Calculated properties

formula  space group  method  result
C11H8N2OPbS  P-1, triclinic  r2SCAN+rVV10  Pb 6p orbital occupancy per atom 1.1; Pb 6p-band center vs. VBM (occupied states) -3.75 eV; C 2p orbital occupancy per atom 2.7; C 2p-band center vs. VBM (occupied states) -5.25 eV; O 2p orbital occupancy per atom 4.7; O 2p-band center vs. VBM (occupied states) -4.20 eV
Mg2RhIrO8  Cmmm  r²SCAN  calculated E_g^SOC 0.00 eV